Formula	Theory	Nearest surface Ir distance from adsorbate C [Å]	Nearest surface Ir distance from adsorbate O [Å]	Largest C-C bond length inside the adsorbate [Å]	Intramolecular C–O bond length of the adsorbed species [Å]
CH$_3$C(O)CHCCHCH* on Ir(111)	rev-vdW-DF2	2.00	2.10	1.50	1.26